Computed values

With DFT-r2SCAN, we obtain for Lu₃B₅O₁₂ [Pmna] a calculated density of 7.08 g cm⁻³, an E_hull (compound itself excluded from the hull) of 0 meV atom⁻¹ and a cohesive energy E_c of 7.05 eV per atom. Calculations on lanthanum hexaboride [Pm3̄m] with DFT-r2SCAN yield a total magnetic moment per atom of 0.0 μB/atom. With DFT-HSE06, we obtain for Cd₄SeS₃ [P4̄3m] a total magnetic moment per atom of 0.0 μB/atom. Calculations on CoMn5O4 [P4mm] with DFT-r2SCAN yield a bulk elastic modulus of 120 GPa. With r2SCAN, with independent particles, we obtain for Zn₂IrOs₃Ta₂ [P4/mmm] a film k at 365 nm of 3.15 and a film n at 365 nm of 3.66. With DFT-PBEsol, we obtain for the (110) surface of Cs7Ag4 [C2/m] a vacuum work function of 1.9 eV. With DFT-r2SCAN, we obtain for the (001) surface plane of Ti₂PoO₆ [C2/m] (remark: perhaps lowered by a distortion) a surface formation energy of 0.7 J/m². Calculations on ZnAg₂GeTe₄ [I4̄] (temperature: 300, bands: hse06, doping: 19) with r2SCAN's bands fitted to HSE06's (with spin-orbit coupling) yield a HSE06+SOC band gap of the bands used (negative for band overlap) of 0.86 eV. Calculations on CoMn₇ [Im3̄m] with DFT-r2SCAN yield a bulk elastic modulus of 89 GPa. Calculations on FeMn₃ [Pmmm] with DFT-r2SCAN yield a total magnetic moment per atom of 1.4 μB/atom. With a learned potential, harmonic, on a structure that the potential relaxed and DFT didn't, we obtain for TlBa2PbO6 [Fm-3m] a lowest zone-center optical phonon frequency (MLIP, imaginary shown as negative) of -116 cm⁻¹, an ω_max(Γ) (MLIP, no LO-TO splitting) of 674 cm⁻¹, a MLIP-predicted frequency of the softest cell-doubling mode (negative for an unstable mode) of -91 cm⁻¹, a frequency of the most unstable phonon mode with a machine-learned interatomic potential (negative, or 0 if all modes are stable) of -116 cm⁻¹ and a MLIP maximum phonon frequency of 674 cm⁻¹. With r2SCAN, quasi-harmonic to first order, we obtain for CaGa4As4 [P-3m1] a r2SCAN-calculated average linear thermal expansivity at T = 300 K of 9.1 10⁻⁶/K, a r²SCAN mean coefficient of linear thermal expansion (CLTE) between 300 and 1000 K of 9.6 10⁻⁶/K, an average Grüneisen parameter at 300 K (r2SCAN) of 1.04 and an α_V B_T (300 K, r²SCAN) of 1.76 MPa/K. With r2SCAN+rVV10, we obtain for the (100) surface of NiSnSe [P213] (no spin) a vacuum work function of 4.5 eV. Calculations on Li₅Si₂B₁₂ [Amm2] with DFT-r2SCAN yield an enthalpy of formation of -0.2 eV per atom. With PBE0, of the electrons alone, at long wavelengths, we obtain for BaCaO₄ [P1̄] a birefringence magnitude of 0.099 and a refractive index of 1.754. With anisotropic Eliashberg theory in r2SCAN, we obtain for Ti₃InN₂ [P6₃/mmc] (spin-orbit: if heavy) a T_c (anisotropic Eliashberg, r2SCAN, any SOC correction included) of 8.2 K. Calculations on Sc₅AsTe₅ [C2/m] with r2SCAN+rVV10 yield a bulk elastic modulus of 61 GPa. Calculations on PtCdAs2P4 [Pnnn] with DFT-r2SCAN yield an enthalpy of formation of -0.1 eV per atom. Calculations on InFe₃O₆ [Ia3̄] (temperature: 300, grain: 50) with Boltzmann equation in r2SCAN+U (remark: without scattering by spins) yield a Tr(κ_ph)/3 at 300 K from the phonon Boltzmann equation at the r2SCAN+U level of 6.27 W/(m·K), a κ_lat along the lowest-conductivity axis (T = 300 K, BTE, r²SCAN+U) of 6.27 W/(m·K), a lattice thermal conductivity anisotropy κ_max/κ_min at 300 K (r2SCAN+U, BTE) of 1.00 and an orientationally averaged lattice contribution to the thermal conductivity for a crystallite size of 50 nm at 300 K (DFT+U, r2SCAN functional) of 3.1 W/(m·K). With DFT-HSE06, we obtain for HgBe4Te4Se [R3m] a calculated E_g (direct) of 1.97 eV. Calculations on the (311) surface plane of CoPaGe [F4̄3m] (NSP calculation) with DFT-r2SCAN (remark: may be polar) yield a surface formation energy of 1.7 J/m². With Boltzmann equation in r2SCAN+U, we obtain for tungsten pentoxide [Pba2] (temperature: 300) (remark: without scattering by spins) a Tr(κ_ph)/3 at 300 K from the phonon Boltzmann equation at the r2SCAN+U level of 13.07 W/(m·K), a lattice thermal conductivity along the least conductive direction at 300 K (r2SCAN+U) of 11.92 W/(m·K) and a κ_L,max/κ_L,min (r2SCAN+U, 300 K) of 1.3. Calculations on YBe₂B₂O₇H [C2] with r2SCAN+rVV10 yield a total magnetic moment per atom of 0.0 μB/atom. With DFT-HSE06, we obtain for Si₄BC₄P [R3m] (remark: or more) a largest principal hole effective mass (HSE06) of 50 mₑ.